Computed values

gas-phase dissociative ionization e⁻ + Ge(allyl)2 → Ge(allyl)⁺ + allyl + 2 e⁻ | CCSD(T)//ωB97X-D3(BJ) (remark: not checked against measurements) | thermochemical threshold energy at 0 K: 8.78 eV
gas-phase dissociative electron attachment e⁻ + TiEt4 → TiEt3⁻ (rearranged) + C2H5 | PBE0-D3(BJ)//ωB97X-D3(BJ) (remark: not checked against measurements; a ground state's spin is unsure) | thermochemical threshold energy at 0 K: 2.06 eV
neutral F loss channel in DEA to gaseous ZrF₄(AsH₃) leaving ZrF₃(AsH₃)⁻ as a loosely bound complex | ωB97M-V//ωB97X-D3(BJ) (remark: not checked against measurements) | thermochemical threshold energy at 0 K: 5.85 eV
gas-phase dissociative ionization e⁻ + NbF5(SMe2) → NbF5 + Me2S⁺ + 2 e⁻ | B2GP-PLYP-D3(BJ)//ωB97X-D3(BJ) (remark: not checked against measurements) | thermochemical threshold energy at 0 K: 9.50 eV
the gas-phase dissociative ionization e⁻ + NbCl4(OtBu) → NbCl4 + OtBu⁺ (rearranged) + 2 e⁻ | ωB97M-V//ωB97X-D3(BJ) (remark: not checked against measurements) | thermochemical threshold energy at 0 K: 9.17 eV
gas-phase dissociative ionization e⁻ + VCl3(OSiMe3) → VCl2(OSiMe3) + Cl⁺ + 2 e⁻ | ωB97M-V//ωB97X-D3(BJ) (remark: not checked against measurements) | thermochemical threshold energy at 0 K: 15.99 eV
gas-phase ion-pair formation e⁻ + Mg(tBu)2 → Mg(tBu)⁻ + tBu⁺ + e⁻ | r²SCAN-D4//ωB97X-D3(BJ) (remark: not checked against measurements) | thermochemical threshold energy at 0 K: 7.46 eV
electron-impact ion-pair formation from gas-phase PH₂(NiPr₂) yielding PH₂⁻ and rearranged NiPr₂⁺ | ωB97M-V//ωB97X-D3(BJ) (remark: not checked against measurements) | thermochemical threshold energy at 0 K: 6.13 eV
gas-phase dissociative electron attachment e⁻ + Sc(NH2)(OEt)2 → Sc(OEt)2⁻ + NH2 | ωB97M-V//ωB97X-D3(BJ) (remark: not checked against measurements) | thermochemical threshold energy at 0 K: 3.59 eV
gas-phase ion-pair formation e⁻ + In(MeCp)Me → In(MeCp)⁺ + CH3⁻ + e⁻ | CCSD(T)//ωB97X-D3(BJ) (remark: not checked against measurements; a structure keeps a stray imaginary mode) | thermochemical threshold energy at 0 K: 7.73 eV
gas-phase ion-pair formation e⁻ + Ga(NMe2)3 → Ga(NMe2)2⁻ + NMe2⁺ (rearranged) + e⁻ | B2GP-PLYP-D3(BJ)//ωB97X-D3(BJ) (remark: not checked against measurements) | thermochemical threshold energy at 0 K: 7.37 eV
gas-phase dissociative electron attachment e⁻ + TiCl3(dmp) → TiCl2(dmp)⁻ + Cl, dmp: 3-dimethylaminopropyl | B2GP-PLYP-D3(BJ)//ωB97X-D3(BJ) (remark: not checked against measurements) | thermochemical threshold energy at 0 K: 3.11 eV